{"formula": "Ti6ON5", "sg": "C2/m, no. 12", "xc": "r²SCAN", "crystal density [g/cm³]": 5.41, "energy relative to the most stable decomposition products [meV per atom]": 3, "energy of cohesion [eV/atom]": 6.65, "total density of states (TDOS) at EF [per eV per atom]": 0.49}
{"formula": "orthorhombic KSCN", "xc": "HSE", "calculated E_gap [eV]": 5.21}
{"formula": "La2Sr2O5", "sg": "Cmce, no. 64", "xc": "r2SCAN+U, at the ground state's structure", "estimated depth of the Ce³⁺ 5d level below the conduction band edge [eV]": 0.32}
{"formula": "LiSmCu2P2", "sg": "P-3m1", "xc": "r²SCAN", "modulus of rigidity [GPa]": 62, "elastic modulus (E) [GPa]": 153}